Computed values

product-side complex on the gas-phase ligand-exchange pathway from AlF3 + Zn(C2H5)2 to Al(C2H5)F2 + Zn(C2H5)F, singlet
functional: ωB97X-D3(BJ)
Al–F separation for the bond that undergoes scission in the reaction: 1.79 Å
Mayer bond order for the aluminum–fluorine bond that undergoes cleavage in the reaction: 0.63
Zn–C separation for the bond that undergoes scission in the reaction: 4.20 Å
Mayer bond order for the zinc–carbon bond that undergoes cleavage in the reaction: 0.00
aluminum–carbon distance for the bond that the reaction forms: 1.94 Å
aluminum-carbon bond order from Mayer analysis for the bond that the reaction forms: 1.05

[AlF2(H2O)4]⁺ + F⁻ ⇌ [AlF3(H2O)3] + H2O in water
functional: LC-ωPBE-D3(BJ)/SMD//B3LYP-D4 with no outer waters
remark: the same calculation in ωB97M-V/SMD missed its lab check; the method's mean absolute error on like measurements is 8.8 log units
log₁₀ K_bind (25 °C): 18.5

the reaction CH3C(CH2)OH* → CH3C(CH)OH* + H* on Cu(111)
functional: optB88-vdW//rev-vdW-DF2
remark: the same calculation in rev-vdW-DF2 missed its lab check
intrinsic activation energy of the surface step, from the adsorbed reactant: 1.42 eV
energy of the activated complex relative to the reactant in the gas phase: 0.75 eV

amorphous phase of Si3N4, one He atom, at one cell's bottleneck, in a ring of 4 Si and 4 N atoms, centred 1.85 Å from the nearest atom of the undisturbed glass, closest contact He to N 2.02 Å
functional: r²SCAN+rVV10
remark: a learned potential made the glass
jump distance: 6.4 Å
max net atomic shift over the hop (glass atoms only): 0.1 Å
single-hop migration barrier from the shallower site (coarser settings): 1.21 eV
Em of that single hop from its lower-energy site (coarser settings): 2.25 eV

amorphous InGaZnO4 (cooled at 3 K/ps), In atom (bonded to 5 O; to 6 O without the defect; 2.42 Å from the defect) at an O vacancy (charge 0; the missing O was bonded to 2 In and 1 Ga; nearest metals Ga at 1.5 Å, In at 1.8 Å, In at 2.4 Å, Zn at 3.2 Å and Zn at 3.2 Å)
functional: r²SCAN
remark: such values missed their lab check, which had only other elements; a learned potential made the glass
C_Q (e²qQ/h) of ¹¹⁵In: 362 MHz
EFG asymmetry parameter η: 0.26

Pd + Ta system (two neutral atoms in free space), lowest electronic state found, relative to the separate atoms
functional: scalar-relativistic CCSD(T)
remark: not checked against measurements; lacks spin-orbit coupling, which matters here; less sure, as one determinant describes the pair poorly
interaction energy at a separation of 2 Å: -1.926 eV
interaction energy at a separation of 2.2 Å: -2.647 eV

transition state of the gas-phase ligand exchange MoH2Cp2 + SiH2I2 → MoHCp2I + SiH3I, singlet path
functional: ωB97X-D3(BJ)
Si···H separation in the nascent bond: 1.48 Å
Mayer bond order between the bond-forming Si and H atoms: 0.75

amorphous In-Ga mixed oxide with a molar In-to-Ga ratio of 3:1, O atom (bonded to 4 In; 2.99 Å from the defect) at an O vacancy (charge 0; the missing O was bonded to 3 In; nearest metals In at 1.7 Å, In at 2.0 Å, In at 2.1 Å, In at 3.7 Å and In at 3.7 Å)
functional: r²SCAN
remark: not checked against measurements; a learned potential made the glass; the structure isn't a minimum in HSE06; it may ionize in a larger cell; with the core hole its sign may differ
initial-state oxygen 1s core-electron binding energy minus its mean value in the film without defects: 0.15 eV
O 1s binding energy shift in the initial-state approximation, relative to the same atom without the defect: 0.23 eV

the aqueous cleavage of the Si-Si bond of Si(OH)F2-SiH3 (a cluster model of silicon) by HF, 3 further explicit waters, etchant at 1 mol/L, associative path
functional: DLPNO-CCSD(T)/CBS//B3LYP-D4 plus ωB97M-V/SMD solvation
remark: this method missed its lab check
Gibbs free energy of the reactant complex relative to the separated reactants at 25 °C: 25.6 kJ mol⁻¹
Gibbs free energy of the first transition state (Si-F bond formation and 2 H transfers) relative to the separated reactants at 25 °C: 44.4 kJ mol⁻¹
ΔG of the first intermediate (adduct) vs. separated reactants at 25 °C: 25.9 kJ mol⁻¹
Gibbs energy change from the separated reactants to transition state 2 (Si–Si bond scission) at 25 °C: 106.3 kJ mol⁻¹
Gibbs free energy of the second intermediate (bond cleaved, new group on the central atom) relative to the separated reactants at 25 °C: 82.2 kJ mol⁻¹
relative free energy of TS3 (3 H transfers, 25 °C, isolated reactants = 0): 83.3 kJ mol⁻¹

gaseous P(NMe2)2⁺, cation of: bis(dimethylamido)phosphorus
functional: ωB97M-V//ωB97X-D3(BJ)
ground-state 2S + 1 value: 1

H3O⁺-assisted Ge–O cleavage by aqueous HF in GeF3-OSiH3 (a cluster model of oxidized SiGe), 3 further explicit waters, etchant at 1 mol/L, its parts already together, associative path
functional: ωB97M-V/SMD//B3LYP-D4
remark: this method missed its lab check; in ωB97M-V/SMD it lies below a neighboring minimum, so is no barrier from that side
TS3 free energy referenced to the free reactants (H transfer, 25 °C): -28.9 kJ mol⁻¹

the reaction CH2CHC* → CHCHC* + H* on Ni(111)
functional: optB88-vdW//rev-vdW-DF2
remark: the same calculation in rev-vdW-DF2 missed its lab check
intrinsic activation energy of the surface step, from the adsorbed reactant: 0.64 eV

polar orthorhombic (Pca21) ZrO2 with Y on 6.25% of the cation sites and compensating vacancies on 1.56% of the O sites, (001) film at +1% biaxial strain, one quasi-random Zr30Y2O63 cell, uniform polarization reversal with oxygen crossing the cation planes, through Pbcm
functional: GGA-PBEsol
remark: the same calculation in r2SCAN+rVV10 missed its lab check; real films switch at far lower fields
Ec,int from the path's maximum slope, forward direction: 15.3 MV/cm
homogeneous-switching coercive field from the path's steepest slope, backward: 14.7 MV/cm

wurtzite Al0.67Sc0.33N carrying Zn on the cation sublattice at 4.17% site occupancy and O on the anion sublattice at 4.17% site occupancy, stress-free, one quasi-random Al30Sc16Zn2N46O2 cell
functional: GGA-PBEsol
remark: the same calculation in r2SCAN+rVV10 missed its lab check
εxx^∞ (x ⊥ c): 5.41
extraordinary component of the high-frequency dielectric tensor, E ∥ c: 5.77

CuAu-ordered Ga0.5Al0.5As (P-4m2, No. 115), substitutional hydrogen on the arsenic site, an ordered alloy
functional: DD-RSH-CAM
shortest H–Al bond length, q = 0: 1.82 Å
Δr(H) from the lattice site, q = 0: 1.32 Å
shortest H–Al bond length, q = -2: 1.63 Å
Δr(H) from the lattice site, q = -2: 1.25 Å

second transition state in the aqueous cleavage of the Sn-O bond of Sn(OH)3-OSn(OH)3 (a cluster model of SnO2) by oxalic acid, 3 further explicit waters, etchant at 1 mol/L, a path on which the metal first binds the new group; at this point: H transfer
functional: B3LYP-D4/C-PCM
length of the Sn–O bond to the leaving group: 2.039 Å
magnitude of the imaginary frequency ν‡: 543 cm⁻¹

In2O3 (amorphous), O atom (bonded to 3 In; to 4 In without the defect; 2.15 Å from the defect) at interstitial H (charge -1; as a hydroxyl; nearest metals In at 2.7 Å, In at 2.9 Å, In at 2.9 Å, In at 3.0 Å and In at 3.2 Å)
functional: HSE06 on r²SCAN geometries
remark: such values missed their lab check; a learned potential made the glass; the structure isn't a minimum in HSE06; it may ionize in a larger cell; metals trap two of the electrons, and in HSE06 such forms are almost never as stable as charge +1; includes a lasting rearrangement of the glass
C_Q (e²qQ/h) of ¹⁷O: 4.19 MHz

non-crystalline SiCN hydrogenated to 21 at.% H (cell formula Si46N32C26H28), reaction Si-N + H2O → Si-OH + H-N of one molecule with one Si-N bond, at one 1.79 Å bond picked as typical, with the attacked Si bonded to 4 N, and the leaving N to 3 Si at angles of 115° and 124° to the bond
functional: PBE0-D3(BJ) on r²SCAN+rVV10 geometries
remark: not checked against measurements; the glass is a bond-switching model; other bonds change too; this glass's gap and easiest reactions may be those of defects
energy of the pre-reaction complex relative to the gas-phase molecule and the bare glass: 0.30 eV

Pca2₁ Hf0.5Zr0.5O2 with 6.25% Ge on the cation sites, stress-free, one quasi-random Hf15Zr15Ge2O64 cell, uniform polarization reversal through the tetragonal structure
functional: r²SCAN+rVV10
remark: this method missed its lab check; real films switch at far lower fields
Ec,int from the path's maximum slope, forward direction: 8.4 MV/cm
homogeneous-switching coercive field from the path's steepest slope, backward: 8.3 MV/cm

amorphous SiO2 with 4.1 OH per nm², (ethylcyclopentadienyl)(pyrrolyl)ruthenium adsorbed on a full inhibitor layer of bis(dimethylamino)dimethylsilane (bound by SiMe2(NMe2)2 + H* → SiC4H12N* + C2H7N; 2.1 per nm²), less one molecule per cell,, 1.45 nm² cell, gas at 10 Pa
functional: transition-state theory on ωB97M-V//r²SCAN+rVV10
remark: not checked against measurements; one patch of a glass that a learned potential made; the reference layer relaxed to a lower form; the slab has a lower form; with estimated vibrations
log10 of the equilibrium site occupancy (fraction of sites) by the intact molecule at 250 °C, neglecting reactions: -4.4

elementary step SiF3I* + * → SiF3* + I* on CoSi2(111) with Si termination
functional: RPBE//rev-vdW-DF2
remark: not checked against measurements
reaction energy at infinite separation of the adsorbed species: -0.96 eV

titanium monoaluminide (P4/mmm, No. 123), self-supporting film (orientation (111), thickness 0.69 nm), indices of the four-atom cell, 3 atomic layers
functional: r²SCAN
remark: magnetic here, unlike the bulk, perhaps spuriously; functionals differ widely on its moments
DOS at EF: 0.591 states/(eV atom)

pristine (110) surface of RuO2, reaction aniline → C6H6N* + H* (by C-H scission), 1.18 nm² cell
functional: rev-vdW-DF2//r²SCAN+rVV10
remark: r2SCAN+rVV10 missed its lab check on barriers; its electronic state is in doubt; r2SCAN+rVV10's magnetism here may be an artefact
Ea from the adsorbed state: 0.61 eV
ETS − E(separated reactants): -1.70 eV

AlH3(ads) → AlH2(ads) + H(ads) on CoAl(110) with mixed Al/Co termination
functional: harmonic transition-state theory on RPBE//rev-vdW-DF2
log10 of the forward rate constant in s⁻¹ at 200 °C: 13.0
log10 of the forward rate constant in s⁻¹ at 300 °C: 13.1
log10 of the forward rate constant in s⁻¹ at 400 °C: 13.1
300 °C reverse rate constant per site at unit coverages, log10(k/s⁻¹): 11.9
log10 of the reactive sticking probability at 300 °C: 0.0

gaseous TiBr2, name: titanium dibromide
functional: CCSD(T)//ωB97X-D3(BJ)
IP_vert: 8.35 eV

monoclinic HfO2 (P21/c), F on O's site next to Sn on Hf's site, charge +1, on the O site with 3 Hf at 2.04 to 2.14 Å, atom: F with 2 Hf at 2.13 to 2.16 Å, 1 Sn at 2.35 Å and 4 O at 2.50 to 2.72 Å, part of the defect
functional: PBEsol ΔSCF on r²SCAN geometries
remark: such values missed their lab check, which had only other elements
F 1s binding energy minus that of fluorine substituting for oxygen in charge state +1: -0.23 eV

amorphous In-Ga mixed oxide with a molar In-to-Ga ratio of 2:1, O atom (bonded to 2 In and 1 Ga; 3.49 Å from the defect) at an O vacancy holding one H (charge -1; as H on metal; the missing O was bonded to 2 In and 1 Ga; nearest metals In at 1.4 Å, In at 1.9 Å, Ga at 2.2 Å, In at 3.4 Å and In at 3.4 Å)
functional: HSE06 on r²SCAN geometries
remark: such values missed their lab check; a learned potential made the glass; metals trap two of the electrons, and in HSE06 such forms are almost never as stable as charge +1
C_Q (e²qQ/h) of ¹⁷O: 6.13 MHz

Cr3Si (Pm-3n), randomly placed Si atoms on Cr sites, 6.2 per 100 lattice sites, or 8% of the Cr sites, atoms at rest, averaged over directions
functional: LDA + Kubo-Greenwood on PBEsol geometries
remark: not checked against measurements
residual resistivity ρ0: 74.6 micro-ohm cm
specific residual resistivity of the defects ρ0/c: 12 μΩ cm per % of sites

polar orthorhombic (Pca21) Hf0.5Zr0.5O2 with Ho on 6.25% of the cation sites and compensating vacancies on 1.56% of the O sites, stress-free, one quasi-random Hf15Zr15Ho2O63 cell
functional: r²SCAN+rVV10
remark: not checked against measurements
bulk modulus (Voigt–Reuss–Hill average): 214 GPa
Hill shear modulus, GH: 105 GPa

reaction Ti(N(CH3)2)2(NH2)* + H* → Ti(N(CH3)2)(NH2)* + HN(CH3)2* on N/Ti-terminated TiN(100)
functional: harmonic transition-state theory on RPBE//rev-vdW-DF2
remark: the saddle is only one stage's, and another may be higher; DFT didn't follow the whole path
log10 of the forward reaction rate per site in s⁻¹ at unit coverages and 200 °C: 1.1
log10 of the forward reaction rate per site in s⁻¹ at unit coverages and 300 °C: 3.2
log10 of the forward reaction rate per site in s⁻¹ at unit coverages and 400 °C: 4.6
300 °C reverse rate constant per site at unit coverages, log10(k/s⁻¹): 5.0

Ni + Rb system (two neutral atoms in free space), lowest electronic state found, head-on collision, by centre-of-mass energy
functional: scalar-relativistic r²SCAN
remark: not checked against measurements
closest-approach distance at 1000 eV: 0.588 Å
closest-approach distance at 3000 eV: 0.4082 Å

HCl* dissociation into Cl* and H* on I-covered Rh(111) (6.0 I atoms nm⁻²), 1.01 nm² cell
functional: r²SCAN+rVV10//rev-vdW-DF2
remark: not checked against measurements; the slab's lower magnetic state isn't used
reaction energy at infinite separation of the adsorbed species: -0.81 eV